PBEsol on HSE06 geometries run on anatase (titanium dioxide), substitutional Ni impurity at the Ti site, charge -2, spin 1, about D2d symmetry, nucleus: Ti with 6 O at 1.86 to 2.03 Å, 2.99 Å from the atom with the most spin, mean of 4 alike (remark: hardly checked against measurements for such a metal) finished: isotropic HFCC of titanium-47 = 0.45 MHz, dipolar hyperfine constant T for ⁴⁷Ti (A∥ = a_iso + 2T) = -0.19 MHz